{"compound": "HgInGa4Se8", "space_group": "P-42m", "method": "r2SCAN+rVV10", "electronic density of states near the Fermi level (within about 0.4 eV) [states/eV per atom]": 0.275}